amorphous HfO2 with 6.7 OH per nm², carrying the product of Ru(dmbd)(CO)3 → Ru(dmbd)(CO)2* + CO, reaction Ru(dmbd)(CO)2* + H2 → Ru(dmbd)(CO)2(H2) (which leaves the surface), 1.19 nm² cell
functional: r2SCAN+rVV10
remark: one patch of a glass that a learned potential made; the precursor's own reaction is doubtful
lower bound on the imaginary frequency along the reaction coordinate at the transition state: 46 cm⁻¹
zero-point correction to the activation energy measured from the separated reactants: 0.07 eV